Calculated properties

With PBEsol, we obtain for Rb₂HfIBr₅ (I4mm) (+0.75% [110]/[001] shear strain) a theoretical E_g^dir of 2.611 eV.

With PET-OMat-S (machine-learned potential), we obtain for NbV₃Au₄ (I4/mmm) a bulk modulus B_0 of 146 GPa.

With r2SCAN, we obtain for Pd₂CuSn₄ (R3̄m) (+1.6% (101̄0) biaxial strain) a strain component in the direction normal to (101̄0) of -1.894 %.

Calculations on Cu₂HgGeSe₂Te₂ (Fmm2) (+0.8% (010) biaxial strain) with HSE06 yield a strain energy per atom of 1.027 meV/atom and a mean in-plane normal stress in the tension-positive convention of 0.786 GPa.